compound, system, theory, remark, ⁶⁷Zn quadrupole coupling C_Q (eQV_zz/h) [MHz], EFG asymmetry parameter η
amorphous Ga-Zn oxide (Ga:Zn = 1:5), "Zn atom (bonded to 3 O; to 4 O without the defect; 2.14 Å from the defect) at an O vacancy holding two H (charge +2; as one H on metal and a hydroxyl; the missing O was bonded to 4 Zn; nearest metals Zn at 2.1 Å, Zn at 2.2 Å, Zn at 2.3 Å, Zn at 2.8 Å and Zn at 3.7 Å)", r²SCAN, such values missed their lab check; a learned potential made the glass, 50.7, 0.22